Calculated properties

Q: What does a photodiode's simulation (drift-diffusion, with HSE06's gap and AMSET on r2SCAN's bands) give for anticotunnite rubidium sulfide?
A: The photodiode bandwidth is 4.83 GHz, the bandwidth-efficiency product is 4.83 GHz, the saturation current density is 409.1 A/cm² and the quantum efficiency at 266 nm is 100 %.

Task: estimate the a photodiode's simulation (drift-diffusion, with HSE06's gap and carriers and r2SCAN+rVV10's spectrum) result for YZnPO [R3̄m] (remark: for evenly absorbed light, since the calculation absorbs none).
Answer: photodiode bandwidth 26.42 GHz and saturation current density 16849.9 A/cm²

Task: estimate the a photodiode's simulation (drift-diffusion from r2SCAN and HSE06, with an input set by hand) result for AgCuCdSnS₄ [I4̄] (wavelength: 850, thickness: 800, diameter: 10, bias: 2.8, gap: HSE06, bands: hse06, hole mobility: 16) (remark: with an input set by hand).
Answer: photodiode bandwidth 37.06 GHz, quantum efficiency at 850 nm 98 %, bandwidth-efficiency product 36.47 GHz and saturation current density 8026.2 A/cm²

Task: estimate the a photodiode's simulation (drift-diffusion, with HSE06's gap and carriers and r2SCAN's spectrum) result for HgCd₂Te₃ [Imm2].
Answer: photodiode bandwidth 20.18 GHz, bandwidth-efficiency product 20.12 GHz, saturation current density 1819.6 A/cm² and quantum efficiency at 850 nm 100 %

Task: estimate the a photodiode's simulation (drift-diffusion, with HSE06's gap and AMSET on r2SCAN's bands) result for Mg3V2O8 [Cmce] (remark: for evenly absorbed light, since the calculation absorbs none).
Answer: photodiode bandwidth 0.50 GHz and saturation current density 140.9 A/cm²

Task: estimate the a photodiode's simulation (drift-diffusion, with HSE06's gap and AMSET on r2SCAN+U's bands) result for RaNiS₂ [Cmcm].
Answer: photodiode bandwidth 5.96 GHz, bandwidth-efficiency product 5.93 GHz and saturation current density 1388.2 A/cm²

Task: estimate the a photodiode's simulation (drift-diffusion, with HSE06's gap and AMSET on r2SCAN's bands) result for Sr3La4O9 [Cc] (remark: without piezoelectric scattering).
Answer: photodiode bandwidth 1.06 GHz, bandwidth-efficiency product 1.06 GHz and saturation current density 383.8 A/cm²

Q: What does a photodiode's simulation (drift-diffusion, with HSE06's gap and carriers and r2SCAN's spectrum) give for stannite Cu₂CdSiTe₄ [I4̄2m]?
A: The photodiode bandwidth is 17.13 GHz, the bandwidth-efficiency product is 15.38 GHz, the saturation current density is 2598.8 A/cm² and the quantum efficiency at 980 nm is 90 %.

Q: What does a photodiode's simulation (drift-diffusion, with HSE06's gap and carriers and r2SCAN's spectrum) give for BeSiAsP [I2₁2₁2₁] (wavelength: 940, thickness: 600, diameter: 5, bias: 1.2, gap: HSE06, bands: hse06) (remark: for evenly absorbed light, since the calculation absorbs none)?
A: The photodiode bandwidth is 92.99 GHz and the saturation current density is 36383.2 A/cm².

Task: estimate the a photodiode's simulation (drift-diffusion, with HSE06's gap and AMSET on r2SCAN's bands) result for Al₂Si₂O₇ [C2/c] (remark: for evenly absorbed light, since the calculation absorbs none).
Answer: photodiode bandwidth 0.97 GHz and saturation current density 194.2 A/cm²

Q: What does a photodiode's simulation (drift-diffusion from r2SCAN+rVV10 and HSE06, with an input set by hand) give for KAg₃TeSe [P1̄] (wavelength: 780, thickness: 2000, diameter: 20, bias: 3, gap: HSE06, bands: semilocal, electron mobility: 600) (remark: with an input set by hand)?
A: The photodiode bandwidth is 10.50 GHz, the quantum efficiency at 780 nm is 100 %, the bandwidth-efficiency product is 10.50 GHz and the saturation current density is 990.5 A/cm².

Task: estimate the a photodiode's simulation (drift-diffusion, with HSE06's gap and AMSET on r2SCAN's bands) result for LiLa(CN2)2 [P21/m].
Answer: photodiode bandwidth 0.71 GHz, bandwidth-efficiency product 0.71 GHz, saturation current density 51.19 A/cm² and quantum efficiency at 193 nm 100 %

Task: estimate the a photodiode's simulation (drift-diffusion from r2SCAN and HSE06, with an input set by hand) result for brownmillerite dicalcium aluminate (wavelength: 193, thickness: 2000, diameter: 80, bias: 5, gap: HSE06, bands: semilocal, electron mobility: 18) (remark: with an input set by hand).
Answer: photodiode bandwidth 1.92 GHz, quantum efficiency at 193 nm 100 %, bandwidth-efficiency product 1.92 GHz and saturation current density 228.0 A/cm²

Q: What does a photodiode's simulation (drift-diffusion, with HSE06's gap and AMSET on r2SCAN's bands) give for antifluorite beryllium carbide (remark: for evenly absorbed light, since the calculation absorbs none)?
A: The photodiode bandwidth is 29.80 GHz and the saturation current density is 5651.7 A/cm².

Q: What does a photodiode's simulation (drift-diffusion, with HSE06's gap and carriers and r2SCAN's spectrum) give for ordered Mg₀.₅Cd₀.₅GeP₂ [I4̄] (wavelength: 213, thickness: 1200, diameter: 40, bias: 3, gap: HSE06, bands: hse06)?
A: The photodiode bandwidth is 20.31 GHz, the quantum efficiency at 213 nm is 100 %, the bandwidth-efficiency product is 20.31 GHz and the saturation current density is 2211.9 A/cm².

Task: estimate the a photodiode's simulation (drift-diffusion, with HSE06's gap and AMSET on r2SCAN's bands) result for orpiment (As2S3) [P21/c].
Answer: photodiode bandwidth 1.58 GHz, bandwidth-efficiency product 1.58 GHz, saturation current density 101.2 A/cm² and quantum efficiency at 355 nm 100 %

Q: What does a photodiode's simulation (drift-diffusion, with HSE06's gap and carriers and r2SCAN+rVV10's spectrum) give for ordered Cs₀.₇₅K₀.₂₅S [Immm] (remark: for evenly absorbed light, since the calculation absorbs none)?
A: The photodiode bandwidth is 0.147 GHz and the saturation current density is 21.6 A/cm².

Q: What does a photodiode's simulation (drift-diffusion, with HSE06's gap and AMSET on r2SCAN's bands) give for RbIn₃S₅ [P2/m]?
A: The photodiode bandwidth is 0.89 GHz, the bandwidth-efficiency product is 0.89 GHz, the saturation current density is 96.7 A/cm² and the quantum efficiency at 355 nm is 100 %.

Task: estimate the a photodiode's simulation (drift-diffusion, with HSE06's gap and AMSET on r2SCAN's bands) result for Ag2GeS3 [Cmc21].
Answer: photodiode bandwidth 8.37 GHz, bandwidth-efficiency product 8.37 GHz, saturation current density 480.6 A/cm² and quantum efficiency at 355 nm 100 %

Q: What does a photodiode's simulation (drift-diffusion, with HSE06's gap and AMSET on r2SCAN's bands) give for lead selenate (PbSeO₄) [P2₁/c]?
A: The photodiode bandwidth is 1.98 GHz, the bandwidth-efficiency product is 1.98 GHz, the saturation current density is 505.0 A/cm² and the quantum efficiency at 193 nm is 100 %.

Q: What does a photodiode's simulation (drift-diffusion, with G0W0's gap and AMSET on r2SCAN's bands) give for BaSr2O3 [P-3m1] (wavelength: 248, thickness: 2000, diameter: 80, bias: 5, gap: G0W0, bands: semilocal)?
A: The photodiode bandwidth is 2.53 GHz, the quantum efficiency at 248 nm is 100 %, the bandwidth-efficiency product is 2.53 GHz and the saturation current density is 491.0 A/cm².

Q: What does a photodiode's simulation (drift-diffusion, with HSE06's gap and carriers and r2SCAN+rVV10's spectrum) give for SrAu₂SiSe₄ [I222] (remark: for evenly absorbed light, since the calculation absorbs none)?
A: The photodiode bandwidth is 2.40 GHz and the saturation current density is 582.6 A/cm².

Task: estimate the a photodiode's simulation (drift-diffusion, with HSE06's gap and carriers and r2SCAN+rVV10's spectrum) result for InSb3Se6 [R3m].
Answer: photodiode bandwidth 7.87 GHz, bandwidth-efficiency product 7.87 GHz, saturation current density 1781.7 A/cm² and quantum efficiency at 980 nm 100 %

Task: estimate the a photodiode's simulation (drift-diffusion, with HSE06's gap and AMSET on r2SCAN's bands) result for Ge₂MoO₅ [P2₁/c].
Answer: photodiode bandwidth 0.14 GHz, bandwidth-efficiency product 0.14 GHz, saturation current density 10.9 A/cm² and quantum efficiency at 248 nm 100 %

Q: What does a photodiode's simulation (drift-diffusion from r2SCAN+rVV10 and HSE06, with an input set by hand) give for defect chalcopyrite HgIn₂Te₄ [I4̄] (wavelength: 670, thickness: 2500, diameter: 30, bias: 5, gap: HSE06, bands: semilocal, hole mobility: 15, shift: 0.8) (remark: with an input set by hand)?
A: The photodiode bandwidth is 1.13 GHz, the quantum efficiency at 670 nm is 61 %, the bandwidth-efficiency product is 0.69 GHz and the saturation current density is 319.5 A/cm².

Q: What does a photodiode's simulation (drift-diffusion, with HSE06's gap and AMSET on r2SCAN's bands) give for GeSe2 [Fdd2]?
A: The photodiode bandwidth is 1.96 GHz, the bandwidth-efficiency product is 1.45 GHz and the saturation current density is 865.3 A/cm².

Task: estimate the a photodiode's simulation (drift-diffusion, with HSE06's gap and AMSET on r2SCAN's bands) result for AuAsS [Pca2₁].
Answer: photodiode bandwidth 21.90 GHz, bandwidth-efficiency product 21.90 GHz and saturation current density 1754.9 A/cm²

Q: What does a photodiode's simulation (drift-diffusion, with HSE06's gap and AMSET on r2SCAN's bands) give for Hg₃MoO₆ [P1̄]?
A: The photodiode bandwidth is 0.63 GHz, the bandwidth-efficiency product is 0.63 GHz, the saturation current density is 62.5 A/cm² and the quantum efficiency at 355 nm is 100 %.

Q: What does a photodiode's simulation (drift-diffusion, with HSE06's gap and carriers and r2SCAN's spectrum) give for BeZnSi₂P₄ [I4̄2m] (wavelength: 940, thickness: 600, diameter: 5, bias: 1.2, gap: HSE06, bands: hse06) (remark: for evenly absorbed light, since the calculation absorbs none)?
A: The photodiode bandwidth is 79.32 GHz and the saturation current density is 30896.4 A/cm².

Task: estimate the a photodiode's simulation (drift-diffusion, with HSE06's gap and AMSET on r2SCAN's bands) result for Ca₂ZrO₄ [Pbam] (remark: for evenly absorbed light, since the calculation absorbs none).
Answer: photodiode bandwidth 0.56 GHz and saturation current density 253.9 A/cm²

Q: What does a photodiode's simulation (drift-diffusion, with HSE06's gap and AMSET on r2SCAN's bands) give for GeBrF [Pnma] (remark: for evenly absorbed light, since the calculation absorbs none)?
A: The photodiode bandwidth is 0.30 GHz and the saturation current density is 159.2 A/cm².

Q: What does a photodiode's simulation (drift-diffusion, with HSE06's gap and AMSET on r2SCAN's bands) give for BaAlBO₄ [R3] (wavelength: 430, thickness: 400, diameter: 20, bias: 0.8, gap: HSE06, bands: semilocal) (remark: for evenly absorbed light, since the calculation absorbs none)?
A: The photodiode bandwidth is 5.34 GHz and the saturation current density is 3772.9 A/cm².